low-density amorphous InGaZnO₄ (4.75 g/cm³), O atom (bonded to 2 In, 1 Ga and 1 Zn at 1.86 to 2.31 Å), melt-quench model no. 5, without defects | HSE06 on r2SCAN geometries (remark: such values missed their lab check; a learned potential made the glass) | electric quadrupole coupling constant C_Q of the O-17 nucleus: -2.11 MHz